Calculated properties

GdYbSe3 (Cmcm, orthorhombic) by r²SCAN+rVV10 → field gradient Vzz (Gd) -10.5 ×10²¹ V/m², field gradient's asymmetry (Gd) 0.86, quadrupole coupling size (Gd) 323 MHz, highest NQR line (Gd) 181 MHz